Calculated properties

r²SCAN+rVV10 run on Si(100)-(2×1), with one Cl on each dimer atom, etch step Cl2(g) → Cl (on the site's neighbour Si) + Cl (on the site's own Si), with the surface's Si-Si parted (the first reaction of Cl2 near the Si-Si back bond of (*O)(*Si)(*SiCl)SiCl; O inserted in one of its back bonds), 1.18 nm² cell finished: scissile Cl–Cl bond length in the transition-state geometry = 2.14 Å